Calculated properties

Hf2ZrIn3 [Cmmm], (0 1 0)-oriented surface, 19.7 Å film by HSE06 -> electron work function 3.9 eV
RuBiO4 [P2_1/c], (0 0 1)-oriented surface, 7.3 Å film by PBEsol -> electron work function 5.0 eV
VPtS2Se2 [C2/m], sheet, 2 layers by rVV10 -> electron work function 5.6 eV
SrPt2CuSi2 [P-3m1], (10-10)-oriented surface, 10.8 Å film by PBEsol -> electron work function 4.6 eV
Sc2ZrNiAu2Al3, (010)-oriented slab, about 12 Å thick ({10-10} on the underlying hexagonal axes), with Cu for the outermost Au by LDA -> electron work function 3.2 eV
LaSnO, (100)-oriented slab, about 10 Å thick (on the ordered crystal's own axes) by PBEsol -> electron work function 2.8 eV
Mg4Rh5Zn [P4/mmm], (1 1 0)-oriented surface, 8.7 Å film by r2SCAN+SOC -> electron work function 4.4 eV
CoPS (cobalt phosphosulfide) [Pmn2_1], (0 1 0)-oriented surface, 17.5 Å film by mBEEF -> electron work function 5.4 eV
Ti2NbB4 [Immm], (0 1 0)-oriented surface, 8.1 Å film by PBEsol -> electron work function 4.5 eV
Ni3Al (trinickel aluminide) [Pmmn], (1 0 0)-oriented surface, 8.1 Å film by WC -> electron work function 4.9 eV
BaGa5, (10-10) film, about 8 Å thick, with Au for the outermost Ga by r2SCAN -> electron work function 3.8 eV
ScRh3 [Pm-3m], (3 1 1)-oriented surface, 3.5 Å film by PBEsol -> electron work function 4.1 eV
Mg8ScPt6 [R-3], (10-11)-oriented surface, 12.3 Å film by rMS-RPBEl -> electron work function 3.5 eV
Sr2NiO3Cl [P4/nmm], (1 0 0)-oriented surface, 5.7 Å film by HSE06 (remark: doubtful) -> electron work function 4.9 eV
Ag3ZnIn8, (111)-oriented slab, about 11 Å thick, with Sn for the outermost In by HSE06 -> electron work function 4.3 eV
CoPt2 [I41/amd], (001) surface, 5.7 Å film by PBEsol -> electron work function 5.4 eV
MgTi2Ir2, (101)-oriented slab, about 11 Å thick (on the ordered crystal's own axes), with Ru for the outermost Ir by HSE06 -> electron work function 3.7 eV
Sc2CuSe [Cmcm], (0 0 1)-oriented surface, 11.6 Å film by PBEsol -> electron work function 3.4 eV
La3Cu [Imm2], (100) surface, 9.0 Å film by PBEsol -> electron work function 2.9 eV
WRu3CoSi5 [P4mm], (1 1 0)-oriented surface, 6.2 Å film by HISS (remark: doubtful: the k-mesh, or the interpolation on it, may be too coarse) -> electron work function 4.9 eV
Ca5Ag [P4/mmm], (1 1 0)-oriented surface, 8.0 Å film by HSE06 -> electron work function 2.8 eV
Co2NiB [I-4], (1 1 0)-oriented surface, 11.8 Å film by HISS (remark: doubtful: the cells may differ in a second way, such as a distortion that only some of them made, so their differences needn't come from the stated change) -> electron work function 4.6 eV
BaPd8P2 [C2/m], (0 0 1)-oriented surface, 15.0 Å film by PBEsol -> electron work function 4.8 eV
Ti3Co2Cu3 [P-62m], (10-10)-oriented surface, 5.6 Å film by r2SCAN -> electron work function 4.0 eV